DFT results

| Compound | System | Theory | Remark | Result |
|---|---|---|---|---|
| substrate-free ZrO₂ film 8 cation layers thick, cut parallel to the (011) plane of the monoclinic P21/c crystal | at +1.5% biaxial strain, bare | r2SCAN+rVV10 | not checked against measurements | mean cation Bader charge in cation layer 1 (counted from the surface, mean of both faces) 2.60 e; mean cation Bader charge in cation layer 2 (counted from the surface, mean of both faces) 2.66 e; mean cation Bader charge in cation layer 3 (counted from the surface, mean of both faces) 2.68 e; mean cation Bader charge in cation layer 4 (counted from the surface, mean of both faces) 2.68 e |
| slab model of the orthorhombic Pbcn HfO₂ (100) surface (free-standing, 6 cation layers) | indexed on a 4.9 × 5.7 × 5.2 Å cell, at +1.5% biaxial strain, bare | r2SCAN+rVV10 | not checked against measurements | mean cation Bader charge in cation layer 1 (counted from the surface, mean of both faces) 2.54 e; mean cation Bader charge in cation layer 2 (counted from the surface, mean of both faces) 2.66 e; mean cation Bader charge in cation layer 3 (counted from the surface, mean of both faces) 2.67 e |
| substrate-free Hf₀.₅Zr₀.₅O₂ film 8 cation layers thick, cut parallel to the (1̄01) plane of the monoclinic P21/c crystal | Hf and Zr in alternate planes, with 1 × (O replaced by NH) on each face per 35 Å² cell | r2SCAN+rVV10 | not checked against measurements | mean cation Bader charge in cation layer 1 (counted from the surface, mean of both faces) 2.55 e; mean cation Bader charge in cation layer 2 (counted from the surface, mean of both faces) 2.66 e; mean cation Bader charge in cation layer 3 (counted from the surface, mean of both faces) 2.66 e; mean cation Bader charge in cation layer 4 (counted from the surface, mean of both faces) 2.67 e |